Calculated properties

At the PBEsol level, Cs₂SnGeI₆ in R3m (under uniaxial strain of +1% in the [11-20] direction) shows an energy relative to the unstrained structure of 0.256 meV/atom and a uniaxial stress (tension positive) of 0.201 GPa. According to HSE06, NbWMn4 in P-3m1 (+3% biaxial strain in the (0001) plane) has an energy relative to the unstrained structure of 32.43 meV/atom and an average in-plane normal stress (+ tensile, − compressive) of 13.23 GPa. At the PET-OMAD-S (machine-learned potential) level, Sn₂MgO₃ in Pmn2₁ (+2% biaxial strain in (001), no Poisson relaxation) shows an energy relative to the unstrained structure of 3.304 meV/atom and an average in-plane normal stress (+ tensile, − compressive) of 1.291 GPa. At the SevenNet-0 (machine-learned potential) level, NbMo2CrN2 in P4mm (+3% biaxial strain in the (001) plane, other dimensions held) shows an energy relative to the unstrained structure of 38.97 meV/atom and an average in-plane normal stress (+ tensile, − compressive) of 15.88 GPa. At the PBEsol level, Mg₂SnS₄ in I-42m (ε_biax = +3.6% in the (100) plane) shows an energy relative to the unstrained structure of 6.146 meV/atom and an average in-plane normal stress (+ tensile, − compressive) of 1.068 GPa. According to PBEsol, Cs₃MoO₃H₃ in R3 (under uniaxial strain of +2% in the [1-100] direction) (remark: doubtful: the cell's symmetry or starting geometry may have kept it from a lower structure) has an energy relative to the unstrained structure of 1.637 meV/atom and a uniaxial stress (tension positive) of 0.483 GPa. At the MACE-MPA-0 (machine-learned potential) level, MnNi₆Zn in P-6m2 (under uniaxial strain of -2.4% in the [1-100] direction) shows an energy relative to the unstrained structure of 3.792 meV/atom and a uniaxial stress (tension positive) of -4.433 GPa. At the PET-OMAD-S+D3(BJ) (machine-learned potential) level, Al₂Se₃ in Pna2₁ (+1.6% [100] uniaxial strain, lateral dimensions fixed) shows an energy relative to the unstrained structure of 1.990 meV/atom and a uniaxial stress (tension positive) of 1.876 GPa. According to MACE-MPA-0 (machine-learned potential), Y₅Ge₂O₁₂ in C2/m (under uniaxial strain of -1.2% in the [100] direction) has an energy relative to the unstrained structure of 1.069 meV/atom and a uniaxial stress (tension positive) of -2.130 GPa. According to PET-OMat-S (machine-learned potential), Ti3NbCu2 in P4/mmm (+2.4% biaxial strain in the (100) plane) has an energy relative to the unstrained structure of 1.617 meV/atom and an average in-plane normal stress (+ tensile, − compressive) of 0.435 GPa. According to optPBE-vdW, InAl₄N₂P₃ in R3m (ε_biax = -1% in the (0001) plane) has an energy relative to the unstrained structure of 2.303 meV/atom and an average in-plane normal stress (+ tensile, − compressive) of -2.075 GPa. According to PET-OMAD-S (machine-learned potential), V₃WCN₂ in Imm2 (ε_biax = -1.2% in the (010) plane) has an energy relative to the unstrained structure of 6.022 meV/atom and an average in-plane normal stress (+ tensile, − compressive) of -8.472 GPa. At the r2SCAN level, SrAu2GeO4 in I222 (-2% uniaxial strain along [010]) shows an energy relative to the unstrained structure of 2.381 meV/atom and a uniaxial stress (tension positive) of -2.209 GPa. At the MACE-MPA-0+D3(BJ) (machine-learned potential) level, SrAl₂O₄ in P2₁ (ε_biax = -1.5% in the (100) plane) shows an energy relative to the unstrained structure of 2.360 meV/atom and an average in-plane normal stress (+ tensile, − compressive) of -1.847 GPa. At the r2SCAN level, Chevrel-phase Mo₃S₄ (under uniaxial strain of -2.25% in the [1-100] direction) shows an energy relative to the unstrained structure of 2.516 meV/atom and a uniaxial stress (tension positive) of -1.723 GPa. At the PET-OMat-S (machine-learned potential) level, Nb₄Mo₃Ru in Pmmm (ε_biax = +2% in the (001) plane) shows an energy relative to the unstrained structure of 11.99 meV/atom and an average in-plane normal stress (+ tensile, − compressive) of 5.573 GPa. At the PET-OMat-S+D3(BJ) (machine-learned potential) level, Ti₂Fe₂Rh₂GaAl in P-4m2 (+6.75% shear, axes [100] and [001]) shows an energy relative to the unstrained structure of 21.79 meV/atom and a shear component of the stress tensor of 8.070 GPa. According to SCAN+rVV10, Ag₆GeSO₈ in I4₁/amd (+3% shear, axes [100] and [001]) has an energy relative to the unstrained structure of 1.035 meV/atom and a shear component of the stress tensor of 0.903 GPa. According to HSE06, Mg₆Si₂NF in Fm-3m (ε_biax = -0.8% in the (111) plane) has an energy relative to the unstrained structure of 1.029 meV/atom and an average in-plane normal stress (+ tensile, − compressive) of -1.348 GPa. According to r2SCAN, U₄ReOsAl₆ in P-3m1 (+4.5% [0001] uniaxial strain, lateral dimensions fixed) (remark: doubtful) has an energy relative to the unstrained structure of 25.10 meV/atom and a uniaxial stress (tension positive) of 9.132 GPa. At the PET-OMat-S (machine-learned potential) level, Tl₂NbO₃F in I4mm (under uniaxial strain of -1.5% in the [100] direction) shows an energy relative to the unstrained structure of 1.633 meV/atom and a uniaxial stress (tension positive) of -1.928 GPa. According to MACE-MPA-0 (machine-learned potential), MgMnCoPt in P-42m (ε_biax = +1% in the (100) plane) has an energy relative to the unstrained structure of 0.609 meV/atom and an average in-plane normal stress (+ tensile, − compressive) of 0.746 GPa. According to SevenNet-l3i5 (machine-learned potential), CoNi3Si8 in Cmmm (+2.25% biaxial strain in the (010) plane, other dimensions held) has an energy relative to the unstrained structure of 12.66 meV/atom and an average in-plane normal stress (+ tensile, − compressive) of 6.303 GPa. According to PET-OMat-S (machine-learned potential), K2TiN2 in P-3m1 (+1.2% biaxial strain in the (0001) plane) has an energy relative to the unstrained structure of 2.830 meV/atom and an average in-plane normal stress (+ tensile, − compressive) of 1.936 GPa. According to vdW-DF-cx, PdSBr in C2/m (+3% biaxial strain in (001), no Poisson relaxation) has an energy relative to the unstrained structure of 11.63 meV/atom and an average in-plane normal stress (+ tensile, − compressive) of 2.575 GPa. According to r2SCAN, CdZnGe₂As₄ in I-4 (under uniaxial strain of -0.8% in the [001] direction) has an energy relative to the unstrained structure of 0.305 meV/atom and a uniaxial stress (tension positive) of -0.488 GPa. According to r²SCAN+rVV10, ZrTa₂SnSe₈ in P2/m (under uniaxial strain of +2% in the [010] direction) (remark: doubtful: the cells may differ in a second way, such as a distortion that only some of them made, so their differences needn't come from the stated change) has an energy relative to the unstrained structure of 2.242 meV/atom and a uniaxial stress (tension positive) of 1.387 GPa. At the PET-MAD-S 1.6 (machine-learned potential) level, RbAgBr₃ in I4/m (+3% [100] uniaxial strain, lateral dimensions fixed) shows an energy relative to the unstrained structure of 1.366 meV/atom and a uniaxial stress (tension positive) of 0.515 GPa. At the r2SCAN level, Ba₃Ga₂Ge₂ in Immm (+2.4% biaxial strain in (001), no Poisson relaxation) (remark: doubtful) shows an energy relative to the unstrained structure of 9.352 meV/atom. According to PBEsol, La₂Pt₂SiGe₃ in Amm2 (under uniaxial strain of -1.5% in the [001] direction) (remark: doubtful) has an energy relative to the unstrained structure of 1.712 meV/atom. At the PET-OMat-S (machine-learned potential) level, Mn3Sn in P63/mmc (+2.4% shear strain between [0001] and [1-100]) shows an energy relative to the unstrained structure of 1.850 meV/atom and a shear component of the stress tensor of 1.881 GPa. According to PET-OMAD-S+D3(BJ) (machine-learned potential), rock-salt RbF in Fm-3m (under uniaxial strain of +2% in the [001] direction) has an energy relative to the unstrained structure of 1.629 meV/atom and a uniaxial stress (tension positive) of 1.181 GPa.